DFT results

* BN (boron nitride) (space group F$\bar{4}$3m), V$_{N}$-V$_{B}$ associate, most stable geometry for each charge state: HSE06 (remark: it may have changed its form; not checked against measurements) strain-induced change in formation energy of the defect in charge state -1 with the Fermi level at the valence band maximum, most favourable orientation, (001) biaxial strain of -2% -392 meV